Crystal	Space group	System	Theory	Remark	E_surf [J m⁻²]
Ti2NbMo3	Amm2	(010) surface, 4.4 Å film	r2SCAN+SOC	doubtful: it includes the strain energy of another functional's geometry	2.5
(100) RuZn3 surface	I4/mmm	d_slab = 5.6 Å	r2SCAN meta-GGA	-	1.9
(100) SrMgPdGe2 surface	I-4m2	d_slab = 8.6 Å	DFT (PBEsol)	-	1.0
(10-10) Hg2NbF6 surface	P-31m	d_slab = 13.0 Å	DFT (PBEsol)	-	0.2
(11-20) FeCo2Ni2 surface	R3m	d_slab = 7.4 Å	DFT (PBEsol)	-	2.8
Ca3Pd2Sn3	C2/m	(010) surface, 4.6 Å film	BEEF-vdW	doubtful: it includes the strain energy of another functional's geometry	0.9
OsAl2	I4/mmm	(110) surface, 8.9 Å film	DFT-LDA	doubtful: it includes the strain energy of another functional's geometry	2.4
Y3Pt2Si3	Cmcm	(010) surface, 10.3 Å film	DFT (PBEsol)	-	1.2
V7Co	I4/mmm	(100) surface, 8.2 Å film	HSE12s	doubtful: it includes the strain energy of another functional's geometry	2.9
(100) La3PAs2 surface	Immm	d_slab = 8.6 Å	WC	doubtful: it includes the strain energy of another functional's geometry	1.2
(001) YGeBi surface	Cmcm	d_slab = 6.2 Å	r2SCAN+rVV10+SOC	doubtful: it includes the strain energy of another functional's geometry	1.0
K3Sb2	C2/c	(110) surface, 6.4 Å film	DFT (PBEsol)	-	0.2